Calculated properties

ScNi6O8 (P-1) was studied in PBE+U, where its maximum local spin moment equals 1.730 μB. Within DFT (PBE), rocksalt HfN is found to have a B0 of 273 GPa. When HfN (Fm-3m) is measured, the bulk modulus is 306 GPa (rock salt, from single-crystal elastic constants). In3GaN3As (Pm) (-3.6% uniaxial strain along [100]) was studied in GFN1-xTB (tight binding), where its V/N equals 17.8 A^3/atom. LaH2F (P6/mmm) (+2% uniaxial deformation along [11-20], cell otherwise fixed) was studied in DFT (PBEsol), where its min. optical phonon freq. at Γ (imag. as negative) equals 53.68 cm⁻¹ and its orientationally averaged electronic relative permittivity εr,∞ equals 3.987.